{"formula": "ZnO", "case": "substitutional phosphorus impurity at the oxygen site, charge-neutral, 1 unpaired spin", "xc": "r2SCAN meta-GGA", "on-site IFC of P (softest axis) [eV/Å²]": 10.9, "P self-force constant in the principal direction of intermediate stiffness [eV/Å²]": 12.8, "on-site IFC of P (stiffest axis) [eV/Å²]": 13.3}
{"formula": "hydroxylated α-cristobalite SiO2(101) (single silanols, 4.9 OH/nm²)", "case": "band of the bend of OH bonded to Si (the 3rd highest in wavenumber of 3 such; one mode per cell) at the reacting site after the step O-H* + Mo(NtBu)2(NMe2)2 → O-Mo(NtBu)2(NMe2)* + HNMe2, cell area 1.6 nm²", "xc": "r2SCAN+rVV10", "remark": "such values missed their lab check in r2SCAN+rVV10; the product may have lower forms; less sure, as it couples to atoms that were held", "harmonic vibrational frequency [cm^-1]": 878, "harmonic freq. (deuterated, H → D) [cm^-1]": 645}
{"formula": "amorphous HfO2 surface carrying 6.7 × 10¹⁴ OH/cm²", "case": "band of the torsion of OH bonded to Hf (mixed with the bend of OH bonded to two Hf; the higher in wavenumber of 2 such; one mode per cell), cell area 1.2 nm²", "xc": "r2SCAN+rVV10", "remark": "such values missed their lab check in r2SCAN+rVV10; one small patch, and a learned potential made the glass", "harmonic vibrational frequency [cm^-1]": 675}
{"formula": "an adatom of Ti on free-standing monolayer WS2 (2H) under 4% biaxial tension", "xc": "HSE06 hybrid DFT", "remark": "a charge is only barely stable; such values missed their lab check", "double donor level (+2/+1) above Ev [eV]": 0.00, "double donor level (+2/+1) below Ec [eV]": 1.38, "vacuum-referenced (+2/+1) charge transition level [eV]": -5.88}
{"formula": "N_O defect in amorphous InGaZnO4 with a low mass density of 5.53 g cm⁻³", "case": "EF = E_CBM, chemical potentials from ½N2 and ½O2, O site with bonds of 1.86 Å to Ga, 1.94 Å to Zn, and 2.32 and 2.40 Å to In before substitution", "xc": "DD-PBE0", "remark": "a learned potential made the glass; not checked against measurements, and a related check on crystals missed; a single hole may be bound too weakly; one site in one model", "defect formation energy E^f[X^q] for q = 0 [eV]": 4.97}
{"formula": "a-In–Ga–Zn–O with cation ratio In:Ga:Zn = 3:2:1", "case": "O atom (bonded to 1 In, 1 Ga and 1 Zn; 3.17 Å from the defect) at an O vacancy holding two H (charge +2; as one H on metal and a hydroxyl; the missing O was bonded to 2 In and 1 Zn; nearest metals In at 1.9 Å, Zn at 2.3 Å, In at 2.6 Å, Ga at 2.9 Å and Ga at 3.3 Å)", "xc": "HSE06 on r2SCAN geometries", "remark": "such values missed their lab check; a learned potential made the glass", "¹⁷O NMR quadrupolar coupling parameter C_Q [MHz]": -5.45}
{"formula": "Au", "sg": "Fm-3m", "case": "Si on Au's site", "xc": "DFT (PBEsol)", "remark": "this method missed its lab check", "V_rel [Å3]": -1.6, "biaxial strain coefficient of the formation energy, (111) plane, tensile strain positive [meV/%]": 11, "slope of defect formation energy vs. axial tensile strain, uniaxial stress in the [100] direction [meV/%]": 1}
{"formula": "indium gallium oxide (amorphous, 1 In per 5 Ga)", "case": "Ga atom (bonded to 4 O; 3.11 Å from the defect) at interstitial H (charge -1; as H on metal; nearest metals Ga at 1.7 Å, In at 2.0 Å, Ga at 3.1 Å, Ga at 3.2 Å and Ga at 3.2 Å)", "xc": "HSE06 on r2SCAN geometries", "remark": "such values missed their lab check; a learned potential made the glass; usually not the lowest form at this charge; includes a lasting rearrangement of the glass", "quadrupole interaction constant C_Q of the ⁷¹Ga nucleus [MHz]": 19.7}
{"formula": "Al(CH2CHCH2)(CH3)(ads) → Al(CH2CHCH2)(ads) + CH3(ads) on mixed-terminated (Al/Ir) IrAl(110)", "xc": "RPBE//rev-vdW-DF2", "remark": "the saddle has no imaginary mode on a rigid slab", "reaction barrier measured from the adsorbed reactant [eV]": 1.08}
{"formula": "the reaction COH* → CO* + H* on Si-terminated NiSi2(111)", "xc": "harmonic transition-state theory on rev-vdW-DF2", "remark": "this method missed its lab check on barriers", "lg(k_fwd/s⁻¹) at 200 °C": 8.9, "lg(k_fwd/s⁻¹) at 300 °C": 9.6, "lg(k_fwd/s⁻¹) at 400 °C": 10.1, "log10 of the reverse rate coefficient in s⁻¹ per surface site at 300 °C, for unit coverages of the reacting species": 1.8}
{"formula": "Ga2O3 (amorphous)", "case": "Ga atom (bonded to 4 O; 3.91 Å from the defect) at an O vacancy (charge 0; the missing O was bonded to 3 Ga; nearest metals Ga at 1.7 Å, Ga at 1.9 Å, Ga at 3.1 Å, Ga at 3.2 Å and Ga at 3.7 Å)", "xc": "LAK on r2SCAN geometries", "remark": "such values missed their lab check; a learned potential made the glass; includes a lasting rearrangement of the glass", "quadrupole interaction constant C_Q of the ⁷¹Ga nucleus [MHz]": 27.5}
{"formula": "free-standing (100) slab of monoclinic (P21/c) Hf0.5Zr0.5O2 with 6 cation layers", "case": "Hf and Zr ordered on alternate planes, 2 peroxide-forming O added to each side of the 27 Å² slab cell", "xc": "r2SCAN on r2SCAN+rVV10 geometries", "remark": "not checked against measurements", "surface energy σ (mean of both faces, relative to the crystal and free O2 at 0 K) [J m-2]": 2.17, "relative energy ΔE taking the bulk m-phase (P21/c) and isolated O2 at 0 K as zero [meV per cation]": 620.5, "adsorption energy per O atom as peroxide, relative to the bare film and O2 (negative if favorable) [eV]": 0.289, "absolute vacuum-level difference between the two surfaces [eV]": 0.01}